compound; symmetry; method; conduction-band effective mass [mₑ]
Ge4S7O; No. 1; DFT (PBEsol); 0.76
LiAu2BiCl6; No. 148; r2SCAN meta-GGA; 0.60